[r²SCAN] Y3Pa3Ge2Si9 in Pmma: atomic volume = 19.6 Å³/atom
[r²SCAN] Bi2MgSe4 in P4122: E_f = -0.66 eV per atom
[r²SCAN+rVV10] silicon monotelluride in P21/c: crystal density = 4.47 g/cm³, energy above the convex hull of competing phases = 58 meV per atom, cohesive energy E_c = 3.68 eV per atom
[r²SCAN] CaPrGe3 in Cmcm: atomic volume = 24.0 Å³/atom
[HSE06] Sr3PbSe4 in I-43m: computed smallest valence-to-conduction band separation at the same k-point = 3.40 eV, computed E_gap with SO coupling = 2.63 eV
[r²SCAN+rVV10] Sc2InO (061) surface in Cmcm: work function φ = 3.40 eV
[r²SCAN+U] BaNdFeO4 in Pnma: rigidity modulus = 59 GPa, elastic modulus (E) = 153 GPa
[r²SCAN+rVV10] MnIn17Ga18As35Se in Pm: atomic volume = 25.1 Å³/atom
[r²SCAN] CaPt2Ga2 (001) surface in I4/mmm: surface energy γ = 1.08 J/m2
[r²SCAN] Ti2VSnC2Sb in P3m1: atomic volume = 16.0 Å³/atom
[r²SCAN] BaNbReO7 in P21: E_f = -2.55 eV per atom
[r²SCAN] CuBeGaSeS2 in Cc: electronic part of the relative permittivity at the r²SCAN level = 6.97